| formula | symmetry | system | method | remark | result |
|---|---|---|---|---|---|
| reaction tmeda* → CH3N(CH3)CH2CHN(CH3)CH3* + H* on Si-terminated CoSi2(111) | - | tmeda: tetramethylethylenediamine | harmonic transition-state theory on RPBE//rev-vdW-DF2 | - | log10 of the forward rate constant in s⁻¹ (200 °C) 1.6; log10 of the forward rate constant in s⁻¹ (300 °C) 3.6; log10 of the forward rate constant in s⁻¹ (400 °C) 5.1; log10 of the backward rate constant in s⁻¹ (300 °C, per site at unit coverages) 5.5; log10 of the reaction probability per collision from the gas (300 °C) -17.0 |
| wurtzite GaN with Sc on 33.3% of the cation sites | - | (0001) film at +2% biaxial strain, one quasi-random Ga32Sc16N48 cell, single domain | DFT-PBEsol | not checked against measurements | elastic constant C11 257 GPa; elastic constant C12 123 GPa; elastic constant C13 113 GPa; elastic constant C33 178 GPa; elastic constant C44 82 GPa |
| P substituted at the W position in non-crystalline W2N | - | sample mean, one value per site | DFT-r2SCAN | a learned potential made the glass | Bader charge of P -0.99 e; Bader volume of P 15.7 Å³; magnetic moment of P 0.0 μB; distance from P to its nearest atom 2.42 Å |
| surface reaction RuF2(ads) + H(ads) → RuF(ads) + HF(ads) on Ru(0001) | - | - | harmonic transition-state theory on r2SCAN+rVV10//rev-vdW-DF2 | the same calculation in rev-vdW-DF2 missed its lab check on barriers; a lower path, on which other bonds change too, may exist | log10 of the forward rate constant in s⁻¹ (200 °C, per site at unit coverages) 0.6; log10 of the forward rate constant in s⁻¹ (300 °C, per site at unit coverages) 2.9; log10 of the forward rate constant in s⁻¹ (400 °C, per site at unit coverages) 4.6 |
| self-trapped holes (a peroxide at charge +2) in amorphous In-Ga oxide (In:Ga = 1:1) | - | on atoms within a few Å of an O site at the top of the valence band, originally bonded to In at 2.00 Å, In at 2.04 Å, Fermi level at the conduction band minimum, against the perfect film | DFT-r2SCAN | a learned potential made the glass; not checked against measurements, and a related check on crystals missed; a single hole may be bound too weakly; one site in one model; the holes would rather be in the valence band | formation energy (charge +1) 1.43 eV |
| 3C-SiC | #216 | vanadium replacing silicon, 1E20 defects/cc, defect charge +1, free-carrier scattering off | r2SCAN + T-matrix and Boltzmann transport | this method missed its lab check on dopants that give free carriers; the defect's scattering is probably a little low; may not be converged in the phonon mesh | lattice thermal conductivity at 300 K (free paths limited by boundaries to 20 nm) 30.8 W/(m K); lattice thermal conductivity at 300 K (free paths limited by boundaries to 100 nm) 70.6 W/(m K); lattice thermal conductivity at 300 K (free paths limited by boundaries to 1000 nm) 136 W/(m K) |
| the aqueous cleavage of the Si-C bond of Si(OH)3-CH3 (a cluster model of a low-k organosilicate) by F⁻ with NH4⁺ | - | 3 further explicit waters, etchant at 1 mol/L, its parts already together, associative path | r2SCAN-D4/SMD//B3LYP-D4 | this method missed its lab check; the change with temperature is unreliable | log10 of the Eyring rate per bond in s⁻¹ (80 °C, 1 mol/L of preassociated etchant) -10.8 |
| TiO2:Bi (α-PbO2 structure, 2 Bi_Ti and 1 V_O in the 8-f.u. cell) | - | energetically preferred among sampled configurations, mechanically free, P1 structure | r2SCAN+rVV10 | not checked against measurements; the α-PbO2-type cell is probably only metastable; the α-PbO2-type cell is partly reconstructed; the α-PbO2-type cell's phonons weren't tested | shortest lattice constant 4.743 Å; middle lattice constant 5.157 Å; longest lattice constant 5.546 Å; volume per formula unit 33.85 Å³; largest displacement from an ideal site 0.84 Å |
| H loss from cyclic CH2CH2CH2CH2CHCH* to cyclic CH2CH2CH2CHCHCH* and adsorbed H on Si-terminated Mo3Si(110) | - | - | rev-vdW-DF2 | this method missed its lab check | activation barrier from the adsorbed reactant 0.45 eV; energy of the transition state relative to the gas-phase reactant -0.18 eV |
| a-SiO2 with a surface OH coverage of 4.1 per nm² | - | trimethylaluminium adsorbed, in-plane cell area 1.45 nm² | r2SCAN+rVV10 | one patch of a glass that a learned potential made; the slab has a lower form | shortest distance from the molecule's Al to the surface's O 1.99 Å; net Bader charge of the adsorbed molecule 0.03 e |
| monoclinic HfO2 | #14 | boron replacing hafnium, N↑ − N↓ equivalent to 2 μB at q = +1 and 1 μB at q = 0 | DD-r2SCAN | it has rearranged away from the named sites; the same atoms are lower as another defect; the host also self-traps holes; such values missed their lab check | vertical photoionization energy (hole release from charge +1) 2.36 eV |
| bare W(110) surface | - | HfI4 adsorbed on a full inhibitor layer of acetic acid (bound by AcOH → C2H3O2* + ½ H2; 7.4 per nm²), in-plane cell area 1.48 nm² | r2SCAN+rVV10 | not checked against measurements | molecular adsorption energy (negative if bound) -0.51 eV |
| hydrogen transfer to the surface (SiH3Cl* → SiH2Cl* + H*) on Si-terminated C54-TiSi2(111) with an initial Cl adatom density of 10.3 nm⁻² | - | slab cell with a surface area of 1.36 nm² | RPBE//rev-vdW-DF2 | the layer has a lower arrangement that the search missed; the surface itself rearranges; counts from the reactant's rearranged layer; the top may be too high, as its layer is in a higher form than the reactant's; may include a further rebuilding of the surface | energy of the transition state relative to the gas-phase reactant 2.13 eV |
| alpha-Si3N4 | - | niobium replacing silicon, Wyckoff position 6c, coordinated by 4 N at an average distance of 1.74 Å | DFT-r2SCAN | - | distance from the Nb atom to its nearest neighbour, N (charge -3) 2.02 Å; displacement of the Nb atom from the lattice site (charge -3) 0.37 Å |
| the aqueous oxidation of the Ge-H bond of Ge(SiH3)3-H (a cluster model of SiGe) by peracetic acid | - | 3 further explicit waters, etchant at 1 mol/L, one-step oxidation | ωB97M-V/C-PCM//B3LYP-D4 | this method missed its lab check | Gibbs energy of the reactant complex relative to the separated reactants (25 °C) 38.0 kJ/mol; Gibbs energy of the product complex relative to the separated reactants (25 °C) -321.5 kJ/mol |
| interstitial H in a heterostructure of monoclinic ZrO2(010) between TiN(001) electrodes | - | sheet concentration of 9.2×10¹³ cm⁻² in monoclinic-phase ZrO2, located 9.2 Å from the electrode's outer atomic plane at interface 2 | DFT-HSE06 | one site in one model; the defect moves or rebonds away from this site | number of Bader electrons that the electrode gains from the defect -0.32; length of the H atom's shortest bond, to Zr 2.12 Å; Bader charge of the H atom -0.62 e |
| stepped silicon (001)-(2×1) surface, rebonded SB edge structure, all other surface sites capped by H | - | reaction SiH2Cl2(g) → SiH2Cl* + Cl* (dissociative adsorption) at the two atoms of the upper terrace's last dimer (bare Si and bare Si), in-plane supercell area 4.73 nm² | transition-state theory on rev-vdW-DF2//r2SCAN+rVV10 | r2SCAN+rVV10 missed its lab check on barriers | log10 of the rate constant of crossing the barrier in s⁻¹ (from the adsorbed state, 800 °C) 11.2 |
| gaseous AsMe2(NHtBu) | - | - | PBE0-D3(BJ) | - | dipole moment 1.12 D; HOMO energy -6.48 eV; computed HOMO-LUMO gap 6.26 eV; zero-point energy 557.0 kJ/mol; standard entropy at 298 K 448 J/(mol K); harmonic wavenumber of the strongest infrared band 1259 cm-1 |
| added Rh atom in a-SiCN:H (H content 39 at.%) | - | q = +2, midgap Fermi level, mean over the most stable site in each supercell | HSE06 on r2SCAN geometries | not checked against measurements; the glass is a bond-switching model; the glass settled further in some cells | solution energy (against a free Rh atom) -0.55 eV |
| anatase TiO2 supercell of 12 formula units with 2 Ti replaced by La and 1 O vacancy | - | energetically preferred among sampled configurations, mechanically free, P1 structure | r2SCAN+rVV10 | not checked against measurements; the anatase cell is partly reconstructed | mean bond length of La 2.440 Å; shortest bond of La 2.276 Å; effective coordination number of La 6.2; largest displacement of La from its ideal site 0.85 Å; mean bond length of Ti 1.909 Å; shortest bond of Ti 1.738 Å |
| one In atom on free-standing monolayer 1T-TiS2 with one S vacancy in the upper face | - | where it lands from above | r2SCAN+rVV10 | this method missed its lab check | height above the sheet's mid-plane 2.89 Å |
| NiAl(110) with 1.1 Cl per nm² on the terrace | - | etch step *Ni + *Cl → NiCl(g) (the Ni is an adatom, and takes Cl from the terrace), 0.92 nm² slab cell | r2SCAN+rVV10 | not checked against measurements; another form of the site takes a further ligand with no barrier; the open-shell product is less sure | reaction energy (to the separated products) 3.13 eV |
| amorphous indium gallium zinc oxide with an atomic ratio of In:Ga:Zn = 4:2:3 | - | Ga atom (bonded to 4 O; 3.83 Å from the defect) at an O vacancy (charge 0; the missing O was bonded to 2 In and 2 Ga; nearest metals Ga at 1.5 Å, Ga at 1.9 Å, In at 2.4 Å, In at 2.5 Å and Zn at 3.5 Å) | DFT-r2SCAN | such values missed their lab check; a learned potential made the glass; it may ionize in a larger cell | quadrupole coupling C_Q of ⁷¹Ga -7.2 MHz; field-gradient asymmetry η 0.70 |
| InGaZnO4 in the amorphous phase | - | O atom (bonded to 1 In, 1 Ga and 2 Zn; 2.65 Å from the defect) at an O vacancy (charge 0; the missing O was bonded to 1 In, 1 Ga and 2 Zn; nearest metals In at 1.7 Å, Ga at 1.7 Å, Zn at 2.4 Å, Zn at 2.8 Å and In at 3.6 Å) | HSE06 on r2SCAN geometries | such values missed their lab check; a learned potential made the glass; the sign means little, as η is near 1 | quadrupole coupling C_Q of ¹⁷O 3.05 MHz |
| bare Cu(111) surface | - | RuO4 adsorbed on a full inhibitor layer of ethanethiol (bound by EtSH → C2H5S* + ½ H2; 6.1 per nm²), less one molecule per cell,, in-plane cell area 1.48 nm² | transition-state theory on optB88-vdW//r2SCAN+rVV10 | not checked against measurements; the inhibitors move aside, over an unknown barrier; with estimated vibrations | Arrhenius activation energy of molecular desorption (250 °C) 2.47 eV; log10 of the rate constant of molecular desorption in s⁻¹ (150 °C) -12.4; log10 of the rate constant of molecular desorption in s⁻¹ (250 °C) -6.7; log10 of the rate constant of molecular desorption in s⁻¹ (350 °C) -2.9 |
| the gas-phase ion-pair formation e⁻ + AlCpCl2 → AlCpCl⁺ + Cl⁻ + e⁻ | - | - | ωB97M-V//ωB97X-D3(BJ) | not checked against measurements | thermochemical threshold energy at 0 K 7.10 eV |
| amorphous indium gallium zinc oxide with an atomic ratio of In:Ga:Zn = 1:3:2 | - | O atom (bonded to 1 In, 1 Ga and 1 Zn; 2.78 Å from the defect) at an O vacancy holding one H (charge +1; as H on metal; the missing O was bonded to 2 Ga and 1 Zn; nearest metals Ga at 1.7 Å, Zn at 1.9 Å, Ga at 2.1 Å, Ga at 2.9 Å and In at 3.5 Å) | DFT-r2SCAN | not checked against measurements; a learned potential made the glass; without the cell's charged background, about 0.2 eV higher per unit of positive charge; with the core hole its sign may differ | initial-state O 1s binding-energy shift (relative to its element's mean in the defect-free film) -0.20 eV; initial-state O 1s binding-energy shift (relative to the same atom without the defect) -0.14 eV |
| amorphous indium gallium zinc oxide with an atomic ratio of In:Ga:Zn = 10:1:1 | - | O atom (bonded to 3 In; 2.87 Å from the defect) at an O vacancy holding one H (charge +1; as H on metal; the missing O was bonded to 3 In; nearest metals In at 1.8 Å, In at 2.2 Å, In at 2.3 Å, In at 3.2 Å and In at 3.6 Å) | LAK on r2SCAN geometries | such values missed their lab check; a learned potential made the glass | quadrupole coupling C_Q of ¹⁷O 3.79 MHz |
| Si on C's site near the interface of SiO2 on 4H-SiC(11-20) | - | 3.7 Å into the 4H-SiC from interface 2, at a site bonded to 4 Si, Fermi level at the VBM of 4H-SiC, against Si and graphite | DFT-HSE06 | one site in one model; includes a wider rearrangement of the stack; not converged with the cell's size; not checked against measurements | formation energy (charge +1) 2.89 eV |
| Si(001)-(2×1):Cl | - | reaction SiH4(g) + Cl* → H* + SiH3Cl(g) (exchange with a surface group; the two bonds swap partners) at a surface Ge atom next to Ge, in-plane supercell area 2.36 nm² | r2SCAN+rVV10 | not checked against measurements; other bonds change too | reaction energy (from the separated reactants to the separated products) -0.26 eV; reaction energy (from the separated reactants to the adsorbed products, before desorption) -0.15 eV |
| aqueous cleavage of the Si-O bond of Si(OSiH3)2(CH3)-OSiH3 (a cluster model of a low-k organosilicate) by water (helped by H2PO4⁻) | - | 1 M etchant, 3 more waters treated explicitly, associative channel | ωB97M-V/SMD//B3LYP-D4 | this method missed its lab check; in ωB97M-V/SMD it lies below a neighboring minimum, so is no barrier from that side | Gibbs energy of the second transition state relative to the separated reactants (H transfer, 25 °C) 75.4 kJ/mol |
| amorphous ternary oxide containing indium and zinc in a mole ratio of 1 to 5 | - | O atom (bonded to 1 In and 4 Zn; to 1 In and 3 Zn without the defect; 3.99 Å from the defect) at interstitial H (charge -1; as H on metal; nearest metals Zn at 1.6 Å, Zn at 1.9 Å, Zn at 2.4 Å, Zn at 2.4 Å and Zn at 2.9 Å) | DFT-r2SCAN | such values missed their lab check; a learned potential made the glass; usually not the lowest form at this charge | quadrupole coupling C_Q of ¹⁷O 2.17 MHz; field-gradient asymmetry η 0.26 |